Simulation summary

We ran r²SCAN on a (10-11) slab of trigonal CoAs2O6 (space group P-31m) (thickness t = 6.1 Å) (remark: not the ground state) and found that its electron affinity (EA) is 5.24 eV.